DFT results

Within rev-vdW-DF2, a vdW heterobilayer (top layer MgBr2, bottom layer SnSe2, 0° twist, AbC BcA stacking) (sites lettered from the bottom, anions in capitals, strained to a common lattice) (remark: not checked against measurements) is found to have an electrostatic potential step (vacuum above minus below) of 124.9 mV, an interlayer shear mode of rigid layers of 13.2 cm-1 and an interlayer breathing mode of rigid layers of 28.3 cm-1.
Within ωB97X-D3(BJ), the transition state of the gas-phase protolysis SiH3N(CH3)2 + HN(CH3)2 → SiH2(N(CH3)2)2 + H2 (singlet path) is found to have a H-H distance (forming bond) of 1.10 Å and a H-H Mayer bond order (forming bond) of 0.48.
Within HISS, Zn on Al's site next to a vacancy of Al in wurtzite AlN in P63mc (net spin 3 μB at charge -1 and 2 μB at charge -2) (remark: the spin is unsure; the pair isn't bound at some charges) is found to have a mass-weighted displacement ΔQ between the charge states (-1/-2) of 1.22 amu^½ Å and a largest displacement of an atom between the charge states (-1/-2) of 0.14 Å.
Within DFT-r2SCAN, an ordered substitutional alloy with Li occupying 1/16 of the W sites in W (wolfram) in No. 229 (neutral W15Li cell of symmetry Pm-3m, in tension along [100], other stresses relaxed) is found to have a volume change (at 15% tensile strain) of 4.9 % and a volume change (at 17.5% tensile strain) of 5.0 %.
Within DFT-r2SCAN, Ti5Si3 in P63/mcm (Mn5Si3-type structure, in tension along [10-10], other stresses relaxed) (remark: this method missed its lab check; in r2SCAN an instability sets in before the peak) is found to have an ideal tensile strength (first peak of the true stress) of 31.0 GPa and a ratio of the ideal strength to the Young's modulus of 0.124.
A C atom (bonded to 3 H and Zn; one of 2 alike) of intact adsorbed ZnMe2 on clean Ru(0001) surface (coverage 0.99 per nm²) was studied in RPBE ΔSCF on r2SCAN+rVV10 geometries (remark: not checked against measurements; at best metastable, as a reacted form is lower), where its core-level C 1s binding-energy shift (relative to C bonded to 3 H and Zn in gaseous ZnMe2, after adding the adsorbate-free surface's work function) equals -1.40 eV.
Within TASK, interstitial Ti near the interface of SiO2 on Si(001) (model 2) (1.0 Å into the Si from interface 1, bonded to 3 O + 1 Si at charge +2, bonded to 3 O + 1 Si at charge -1) (remark: one site in one model) is found to have an effective correlation energy U (charge 0) of 0.64 eV.
The reaction Ni* + F* + SiH4(g) → NiH* + SiH3F(g) at a top Ni atom (originally bonded to 5 F) on NiF2(110) (1.20 nm² cell) was studied in HSE06-D3(BJ)//r2SCAN+rVV10 (remark: not checked against measurements), where its reaction energy of the ligand's uptake equals 0.01 eV.
B on Ta's site in amorphous Ta75Si25 (mean over sites) was studied in RPBE on r2SCAN geometries (remark: not checked against measurements; a learned potential made the glass), where its substitution energy (against bulk B and bulk Ta) equals 0.95 eV.
Within DFT-r2SCAN, an O atom (bonded to 4 In; 3.83 Å from the defect) at an O vacancy holding one H (charge -1; as H on metal; the missing O was bonded to 3 In and 1 Ga; nearest metals In at 1.8 Å, Ga at 1.9 Å, In at 2.4 Å, In at 2.8 Å and In at 3.4 Å) in a-InGaZnO (In:Ga:Zn = 10:1:1) (remark: such values missed their lab check; a learned potential made the glass; it may ionize in a larger cell; metals trap two of the electrons, and in HSE06 such forms are almost never as stable as charge +1) is found to have a quadrupole coupling C_Q of ¹⁷O of 3.59 MHz and a field-gradient asymmetry η of 0.74.
Ir diffusion by exchange with a vacancy in tetragonal Ti2N (dititanium nitride) in No. 136 (on Ti's site, paired with a vacancy of Ti) was studied in DFT-r2SCAN (remark: not checked against measurements), where its solute-vacancy binding energy (positive if they attract) equals 0.60 eV.
Within DFT-r2SCAN, BAs (F-43m) with 3.12% of the B atoms replaced by Zn (1.1×10²¹ cm⁻³) (periodic array of neutral dopants, at the undoped r2SCAN lattice, no spin-orbit coupling) (remark: the same calculation in HSE06 missed its lab check) is found to have a calculated change in the band gap on doping (between the host-like band edges) of -0.170 eV.
Within DFT-r2SCAN, interstitial H near the pseudomorphic Al0.25Ga0.75As/GaAs(001) interface (5.6 Å into the Al0.25Ga0.75As from interface 1, bonded to 1 As + 1 Ga at charge +1, bonded to 1 Al at charge -1) (remark: one site in one model; a metastable level in HSE06; its depth differs with its charge; the same calculation in HSE06 missed its lab check) is found to have a transition level above valence band of GaAs (0/-1) of 0.00 eV.
CH4* on Al-terminated Ni2Al3(10-11) was studied in RPBE//rev-vdW-DF2 (remark: the same calculation in rev-vdW-DF2 missed its lab check), where its adsorption energy (negative if bound) equals 0.05 eV.
Within HSE06 ΔSCF on r2SCAN+rVV10 geometries, a surface In atom (bonded to 5 O, and to O of the adsorbate; 1.4 Å below the adsorbate-free surface's top heavy atom; one of 2 alike) beside reacted hexafluoroacetylacetone (enol) (split into C5HF6O2 (on In) and H (on O)) on hydroxylated bixbyite In2O3(111), with 3.4 bridging OH per nm² (coverage 0.56 per nm²) (remark: its lab check passed, but had no case like this; its calibration, in a metal, may not carry over; other products may be lower) is found to have a core-level In 3d5/2 binding energy (from the vacuum level of the adsorbate-free surface, calibrated to one measured line) of 448.57 eV.
Within r2SCAN+rVV10, the reaction Ga-O + HF → Ga-F + H-O of one molecule with one Ga-O bond in Ga2O3 (amorphous) (at one 1.84 Å bond picked as typical, with the attacked Ga bonded to 5 O, and the leaving O to 3 Ga at angles of 99° and 129° to the bond) (remark: this method missed its lab check on reaction energies; a learned potential made the glass; other bonds change too; the search is unsure in glasses with a metal; the attacked bond doesn't fully break) is found to have a free energy of reaction (each gas at 1 bar, 25 °C) of -0.11 eV, a free energy of reaction (each gas at 1 bar, 400 °C) of 0.47 eV and a free energy of reaction (each gas at 1 bar, 900 °C) of 1.21 eV.